Simulation summary

| Crystal | System | Theory | Electron affinity [eV] |
|---|---|---|---|
| Bi2GeTe4 | 2D sheet | PBE | 4.13 |
| Bi2S3 | 2D sheet, uniaxial Δa/a0 = +1.5%, with a the shortest lattice vector | HSE06@PBE | 5.26 |